polar orthorhombic (Pca21) ZrO2 with Y on 3.12% of the cation sites, Gd on 3.12% of the cation sites and compensating vacancies on 1.56% of the O sites, stress-free, one quasi-random Zr30YGdO63 cell by r²SCAN+rVV10 -> Z*(Y), mean 4.02 e, Z*(Zr), mean 5.34 e, Z*(Gd), mean 4.03 e, Z*(O), mean -2.67 e